Computed values

Compound & Symmetry & Case & Theory & Remark & Result \\
\hline
Cd2Mn2SeTe3 & P3m1 & +1.5% uniaxial strain along [1-100] & PBE & - & strain averaged over the two transverse directions -0.537 % \\
WSeTe & - & sheet, biaxial strain ε$_{∥}$ = +1.2% & WC & - & electron affinity χ 3.70 eV \\
Sn$_{2}$SeTe$_{3}$ & Pm, No. 6 & - & RPBE & doubtful & density of states within about 0.2 eV of the Fermi energy 0.123 states/eV per atom \\
Cd$_{3}$ZnSeTe$_{3}$ & R3m, No. 160 & - & HSE06 & - & calculated E$_{g}$ (direct) 1.232 eV \\
Sn$_{2}$S$_{3}$Se & P3m1, No. 156 & P = 1 GPa & PBE+D3(BJ) & - & average volume per atom 22.6 Å^3/atom \\
CaCuH$_{3}$ & Pm-3m, No. 221 & - & PBEsol & - & density of states within about 0.2 eV of the Fermi energy 0.041 states/eV per atom; shear modulus (VRH average) 51.30 GPa; Young's modulus E in the Hill approximation 127.6 GPa; second-order elastic constant C$_{11}$ 144.6 GPa; second-order elastic constant C$_{12}$ 52.11 GPa; second-order elastic constant C$_{44}$ 54.98 GPa \\
rhombohedral La2CdMoO6 & R-3, rhombohedral & - & PBE & - & density of states within about 0.2 eV of the Fermi energy 0.397 states/eV per atom; spin polarization ratio near the Fermi energy 100 %; largest local magnetic moment (spin contribution) 1.405 μ_B \\
Cd$_{2}$ZnS$_{3}$ & Imm2, No. 44 & P = 3 GPa & Stillinger-Weber (force field) & - & average volume per atom 22.1 Å^3/atom \\